Simulation summary

formula, space group, case, method, remark, result
Ni₂Si (dinickel silicide), "Pnma, No. 62", "O in an interstitial position neighboring a vacant Ni site, V_Ni on 4c, nearest neighbor of the site Si at 2.32 Å", RPBE + defect scattering theory, not checked against measurements, orientationally averaged specific residual resistivity (dilute limit) 27.2 μΩ cm per at.%
amorphous In-Zn-O with In:Zn = 1:5, -, "O atom (of a hydroxyl; neighbours Zn at 2.04 Å (which has 4 O), Zn at 2.05 Å (4 O), In at 2.14 Å (5 O); H at 0.979 Å; 0.98 Å from the defect) at interstitial H (charge +1; as a hydroxyl; nearest metals In at 2.5 Å, Zn at 2.5 Å, Zn at 2.6 Å, Zn at 2.8 Å and Zn at 2.8 Å)", r2SCAN with half a core hole, such values missed their lab check; a learned potential made the glass; includes a lasting rearrangement of the glass, O K-edge XAS onset shift vs. the same atom in the defect-free structure 2.16 eV; centre-of-gravity shift of the O K-edge absorption spectrum with respect to the same atom in the defect-free cell 1.64 eV
ordered Hf₀.₅Zr₀.₅O₂, "Pc, No. 7", "Y dopant on a Zr site neighboring H in an interstitial position, overall spin moment 1 μB when the defect charge is -1, 0 μB when it is -2, metastable arrangement when it is -1", HSE, one charge is never the lowest (negative U); the host also self-traps holes; such values missed their lab check, 0 K emission peak width (FWHM) for capture of a VBM hole by the -2 charge state 0.49 eV
interstitial N beneath the mixed Si/Ti-terminated (131) surface of C54 TiSi₂, -, "a < b < c setting, N coverage 1.4 nm⁻², lowest-energy site at 2.15–4.3 Å depth", RPBE on rescaled rev-vdW-DF2 geometries, the same calculation in rev-vdW-DF2 missed its lab check on pure metals, N absorption energy E_abs referenced to gas-phase NH₃ − 3/2 H₂ (negative values are exothermic) 1.71 eV; E_rel with respect to N_ads 2.09 eV
TaB₂ (tantalum diboride), "P6/mmm, No. 191", "vacancy-mediated Ti diffusion, Ta-site substitutional–vacancy pair, vacancy also on the Ta site", PBEsol on r2SCAN geometries, not checked against measurements, "Eb(solute–vacancy), with Eb > 0 for attraction -0.02 eV"
GaAs (F-43m) with Al on 3.12% of the Ga sites (6.9×10²⁰ cm⁻³), -, "periodic array of neutral dopants, at the undoped r2SCAN lattice, no spin-orbit coupling", r²SCAN, the same calculation in HSE06 missed its lab check, calculated doped-minus-undoped band gap difference using the host-like band edges 0.044 eV
monoclinic hafnium dioxide, -, "Nb dopant on a Hf site neighboring an Y dopant on a Hf site, charge -1, spin 1/2, about C1 symmetry, nucleus: Hf with 7 O at 2.04 to 2.24 Å, 3.4 Å from the atom with the most spin", HSE, hardly checked against measurements for such a metal; the isotropic part lacks core polarization, Hf-177 isotropic HFCC 17.7 MHz; dipolar ¹⁷⁷Hf hyperfine coupling constant T (A∥ = a_iso + 2T) 0.39 MHz
H interstitial in amorphous Sn-Zn-O (Sn:Zn = 1:1), -, "structure 6, 155 atoms per cell", HSE06 + transition-state theory with r2SCAN prefactors, "a learned potential made the glass; the activation energy is too high, to judge by measurements on In-Ga-Zn oxides", "Ea of defect diffusion in charge state +1, 100–400 °C 1.14 eV; common logarithm of the pre-exponential diffusion constant D₀ in cm² s⁻¹, charge state +1, 100 to 400 °C -1.2"
fcc Cu Σ5 (310)[001] symmetric tilt GB with C on an interstitial site, -, "boundary decorated with one C atom per 0.20 nm², elongated along its normal at 0 K with the cross-section held fixed, bicrystal cell of 40 sites, smallest width 3.6 Å, interboundary distance 12 Å", r²SCAN, -, "σ̄_lat at peak normal stress, tension positive 8.8 GPa; shear stress on the boundary plane at the highest normal stress 0.0 GPa"
amorphous Ga₂O₃, -, "Ga atom (bonded to 4 O at 1.82 to 1.90 Å), melt-quench model no. 5, without defects", LAK on r2SCAN geometries, such values missed their lab check; a learned potential made the glass, C_Q(⁷¹Ga) 10.9 MHz
w-aluminium nitride, -, "Fe in an interstitial position, net charge +2 e", PBEsol (partly with r2SCAN force constants) + T-matrix, not checked against measurements; the defect's scattering is probably a little low; a charged defect's resonance can depend on the cell's size, "lowest resonance frequency of phonon scattering from scattering phase shifts, sharp and broad resonances alike 6.7 THz"
"As-doped InP (F-43m, 6.25% of P sites substituted, 1.2×10²¹ cm⁻³)", -, "periodic doping, neutral charge state, lattice vectors held at pristine r2SCAN+rVV10 values, SOC off", r²SCAN, not checked against measurements, "shift of the valence band maximum on doping, referenced to the host atomic cores 0.030 eV; unfolded spectral weight of the valence band maximum 99 %; VBM weight on As 5.8 %; doping-induced conduction band edge shift (aligned at the host cores) 0.001 eV; conduction-band-edge spectral weight after doping 100 %; percentage contribution of arsenic to the conduction band minimum (CBM) 2.5 %"
aqueous-phase deprotonation step [Mg(SO₄)(H₂O)₅] → [Mg(SO₄)(OH)(H₂O)₄]⁻ + H⁺, -, "ligand, in any protonation state: sulfate", PBE0-D3(BJ)/SMD//B3LYP-D4 with no outer waters and a literature proton hydration energy, the same calculation in ωB97M-V/SMD missed its lab check; the method's mean absolute error on like measurements is 4.1 log units, negative base-10 logarithm of the acid dissociation constant at 25 °C 16.0
single In adatom on a freestanding 1T-ZrS₂ monolayer, -, -, HSE, "such sites, shapes and spins missed their lab check", "z(In) − z(outer atomic plane), charge state q = +1 2.14 Å; net Bader charge of In in the +1 charge state 0.80 e; net magnetic moment from spin at q = -1 2 Bohr magnetons; In–S bond length to the nearest neighbor (q = -1) 2.89 Å; z(In) − z(outer atomic plane), charge state q = -1 2.05 Å; net Bader charge of In in the -1 charge state 0.71 e"
"bare, unpassivated (101̄0) GaN", -, "Al atom (bonded to 3 C, and to N of the surface) of intact adsorbed AlEt3, adsorbate coverage of 1.01 per nm²", PBEsol ΔSCF on r2SCAN+rVV10 geometries, "its lab check passed, but had no case like this; its calibration, in a metal, may not carry over; at best metastable, as a reacted form is lower", "Al 2p3/2 core-level binding energy (CLBE, from the surface's pre-adsorption vacuum level, aligned to one measured peak) 77.93 eV"
ZrO₂ in the tetragonal P42/nmc phase with 3.12% strontium and 6.25% tantalum substitution on the cation sublattice, -, "fully relaxed Zr₂₉Ta₂SrO₆₄ supercell, one special quasi-random structure", DFT-LDA, the same calculation in r2SCAN+rVV10 missed its lab check, E − E_Pca2_1 -0.7 meV per formula unit
amorphous Zn2SiO4, -, "reaction Zn-O + H2 → Zn-H + H-O of one molecule with one Zn-O bond, at one 3.4 Å bond picked for a low transition state, with the attacked Zn bonded to 3 O, and the leaving O to 1 Si and 1 Zn at angles of 107° and 120° to the bond", rev-vdW-DF2 on r2SCAN+rVV10 geometries, "barely checked against measurements; a learned potential made the glass; other bonds change too; probably about 0.2 eV too low, to judge by coupled cluster on molecules; the search is unsure in glasses with a metal; reducing the cations instead may be far more favourable; the attacked bond doesn't fully break", reaction barrier measured from the molecule's most stable state beside the bond 0.10 eV
monoclinic zirconium oxide, "P2₁/c, No. 14", "Al dopant on a Zr site neighboring an Al dopant on a Zr site, charge 0, atom: Al with 6 O at 1.84 to 2.20 Å, part of the defect", r²SCAN, -, QTAIM atomic charge of Al in the ground state 2.51 e
cubic indium sesquioxide, -, "N dopant on an O site neighboring a vacant In site, on In bonded to 6 O at 2.19 Å on average, magnetization 1 μB per cell at charge +3 and 0 μB per cell at charge +2", HISS, it has rearranged away from the named sites; one charge is never the lowest (negative U); the same atoms are lower as another defect; such values missed their lab check, emission FWHM at 0 K for electron capture in charge state +3 0.50 eV
solid Ce(C13H28N3)3 (C13H28N3 has SMILES CC(C)N=C([N-]C(C)C)N(C(C)C)C(C)C), -, "molecular crystal, SG P21/c, 4 f.u./primitive cell", PBE0-D4//rev-vdW-DF2, the same calculation in rev-vdW-DF2 missed its lab check on differences between like compounds, "static-lattice sublimation energy 143.0 kJ mol⁻¹; latent heat of sublimation at 298 K, estimated by subtracting 2RT from the static energy 138.0 kJ mol⁻¹; D4 term of the sublimation energy excluding zero-point and thermal effects 186.2 kJ mol⁻¹"
Si-O bond scission in Si(CH₃)(OH)₂-OSi(OH)₃ (low-k SiCOH cluster model) by aqueous HF₂⁻ in the presence of NH₄⁺, -, "reactants plus 3 explicit H2O, preformed etchant complex conc. 1 M, associative mechanism", r2SCAN-D4/SMD//B3LYP-D4, this method missed its lab check; the change with temperature is unreliable, log10 of the per-bond transition state theory rate in s⁻¹ at 80 °C with 1 M preformed etchant complex 4.5
"Ru cluster of 4 atoms on the Si(111) surface, each top Si site bearing a single CH₃", -, no chemical reaction with the support, GGA-PBEsol, "the same calculation in r2SCAN+rVV10 missed its lab check; may include a change of the surface itself; an atom lies within the surface; the lowest form lies wholly beneath the top layer; the two forms lie at unlike depths, so it's no preference of shape; the flat form isn't level", energy of the heaped or upright form relative to the flat-lying form 13.62 eV
6L WSe₂ with layer sequence AbA–BcB–CaC–BcB–CaC–AbA (bottom to top), -, "sites labeled bottom to top, uppercase for anions and lowercase for cations", rev-vdW-DF2 with spin-orbit coupling, not checked against measurements, CBM weight on layer 5 from the bottom 11 %; CBM weight on layer 6 from the bottom 2 %
Pd₂Al₃, "P3̄m1, No. 164", "freestanding 0.52 nm thick membrane with (0001) surface orientation, made, 5 atomic layers, Al termination top and bottom, bulk-truncated d12(Al–Pd) = 1.02 Å, 300 K, I ∥ [112̄0], site-projected within atomic spheres", r²SCAN, -, fraction of the ballistic conductance carried by layer 1 from the top (Al) 9.0 %; fraction of the ballistic conductance carried by layer 2 from the top (Pd) 37.2 %; fraction of the ballistic conductance carried by layer 3 from the top (Al) 7.6 %
gaseous Mg(NEtMe)(OH), -, name: (ethylmethylamido)(hydroxo)magnesium, binary-encounter-Bethe (BEB) theory on G0W0 levels//ωB97X-D3(BJ), this method missed its lab check, maximum total electron-impact ionization cross section 16.6 Å²
the gas-phase ligand exchange MoCl4 + GeH4 → MoHCl3 + GeH3Cl, -, -, PBE0-D3(BJ)//ωB97X-D3(BJ), not checked against measurements, H(TS) − H(separated reactants) at 298 K on the triplet (S = 1) surface 96.6 kJ mol⁻¹
the gas-phase dissociative electron attachment e⁻ + Nb(O)H(OiPr)2 → NbH(OiPr)2⁻ + O, -, -, r2SCAN-D4//ωB97X-D3(BJ), not checked against measurements; a ground state's spin is unsure, thermochemical threshold at 0 K 7.60 eV
amorphous Ga-Zn-O with Ga:Zn = 1:5, -, "Zn atom (bonded to 3 O; 3.77 Å from the defect) at an O vacancy (charge +2; the missing O was bonded to 4 Zn; nearest metals Zn at 2.1 Å, Zn at 2.4 Å, Zn at 2.6 Å, Zn at 3.0 Å and Ga at 3.2 Å)", r²SCAN, such values missed their lab check; a learned potential made the glass; includes a lasting rearrangement of the glass, ⁶⁷Zn NQCC (C_Q) 54.2 MHz; ηQ 0.15
Ir (iridium), "Fm3̄m, No. 225", "(111) cleavage through a layer of substitutional Zn on Ir sites, 3.91 Zn atoms/nm² (1 per 4 primitive surface cells), charge-neutral supercell, cleaved between atomic layers 2.22 Å apart, Zn on the relaxed cleavage surface", r²SCAN, -, work function φ (of the face with Zn) 5.3 eV
pristine β-Si₃N₄(0001), -, "surface Si atom (bonded to 3 N, and to O of the adsorbate; 0.3 Å below the adsorbate-free surface's top heavy atom) beside reacted HCOOH (split into OH (on Si) and CHO (on N and Si)), adsorbate coverage of 0.67 per nm²", r2SCAN+rVV10, "the surface is metastable, as it has a lower form; other products may be lower", shortest Si-N bond distance 1.62 Å; longest Si–N bond 1.79 Å; substrate–adsorbate bond distance d(Si–O) 1.73 Å
Dy₂O₃ (dysprosium(III) oxide), "Ia3̄, No. 206", "Cr dopant on a Dy site, Wyckoff 8a site, 6-fold coordinated by O, mean neighbour distance 2.28 Å", HSE, -, nearest-neighbor Cr-O distance (charge state +2) 1.78 Å; off-center displacement of Cr (charge state +2) 0.10 Å; nearest-neighbor Cr-O distance (charge state +1) 1.93 Å; off-center displacement of Cr (charge state +1) 0.01 Å; nearest-neighbor Cr-O distance (charge state 0) 2.08 Å; off-center displacement of Cr (charge state 0) 0.00 Å
amorphous InGaZnO₄ surface with 6.9 OH groups per nm², -, "band of the bend of OH bonded to Ga and In (one mode per cell) at the reacting site after the step O-H* + O-SiMe2(NMe2)* → (O)2SiMe2* + HNMe2 (earlier: SiMe2(NMe2)2 binds at O-H and loses NMe2 as HNMe2), computational cell 1.2 nm² in area", GGA-PBEsol, "not checked against measurements; one small patch, and a learned potential made the glass; the product may have lower forms; rough, from few k-points", "infrared intensity per cell, sum of the two in-plane polarizations 53 km/mol"